DFT results

Sc<sub>3</sub>InGa<sub>2</sub>N<sub>6</sub> [P3m1]
functional: r2SCANh
calculated minimum direct energy gap: 2.712 eV

hexagonal dinickel silicide
functional: WC
density of states within about 0.2 eV of the Fermi energy: 0.559 states/eV per atom